DFT results

Within HSE06@PBE, a fergusonite LaNbO4(0 1 0) slab (space group C2/c, monoclinic) (slab thickness = 5.7 Å) (remark: doubtful) is found to have an electron affinity (EA) of 1.24 eV.

Within AM05, a zinc-blende Sn0.5Ge0.5(1 1 0) slab (d_slab = 6.6 Å, hydrogen termination) is found to have an electron affinity (EA) of 3.53 eV.

Cu2In2SSe3 (space group C2) was studied in PBE, where its K0 equals 56 GPa.

Within r2SCAN, Hf2GeSiO8 (space group C2) is found to have a lattice parameter a of 6.760 Å, a lattice constant b of 10.45 Å and a lattice parameter c of 4.780 Å.